[r2SCAN] Co2Rh3Pt3 [Pmmm]: saturation magnetisation μ_0M_s = 0.70 T, spin polarization P at the Fermi energy = -19 %
[r2SCAN] EuCuOSe [P4/nmm]: saturation magnetisation μ_0M_s = 1.02 T, spin polarization P at the Fermi energy = 70 %